Computed values

Crystal, Symmetry, Case, Functional, Result
HfTaNi4Si4, Cmmm, at 15 GPa, r2SCAN, maximum first-shell Ta–neighbour separation r_max 2.992 Å; volumetric change -6.247 %
TaNO, C2/m, -0.8% biaxial strain in the (001) plane, r2SCAN, maximum first-shell Ta–neighbour separation r_max 2.312 Å; out-of-plane strain normal to (001) 0.493 %
TaGaO₄, "Cmmm, orthorhombic", +2% uniaxial strain along [100], r2SCAN, maximum first-shell Ta–neighbour separation r_max 2.000 Å; avg. transverse strain ε_T -0.218 %
NbTaGe, "Fmmm, orthorhombic", -, r2SCAN, maximum first-shell Ta–neighbour separation r_max 3.306 Å
Ta₂O₅, "Cmmm, orthorhombic", +1.6% biaxial strain in the (010) plane, r2SCAN, maximum first-shell Ta–neighbour separation r_max 2.182 Å; out-of-plane strain normal to (010) -0.938 %
TaNbAsP, Pmm2, -, r2SCAN, maximum first-shell Ta–neighbour separation r_max 2.614 Å
NbTaP₂, "Pmm2, orthorhombic", +1.5% biaxial strain in the (010) plane, r2SCAN, maximum first-shell Ta–neighbour separation r_max 2.552 Å; out-of-plane strain normal to (010) -1.157 %
AuTa₄, "Fmmm, orthorhombic", -, r2SCAN, maximum first-shell Ta–neighbour separation r_max 3.432 Å
Pd₅Ta, "Cmmm, orthorhombic", -, r2SCAN, maximum first-shell Ta–neighbour separation r_max 2.798 Å
NbTaIn₂O₈, "P2, monoclinic", +1.5% biaxial strain in the (010) plane, r2SCAN, maximum first-shell Ta–neighbour separation r_max 2.129 Å; out-of-plane strain normal to (010) -1.513 %